crystal & space group & system & theory & vacuum work function [eV] \\
\hline
AgIn & P-6m2 & (11-20) surface, 4.9 Å thick & WC & 4.16 \\
NbMoS4 & Pmma & sheet, 2 layers & rSCAN & 6.26 \\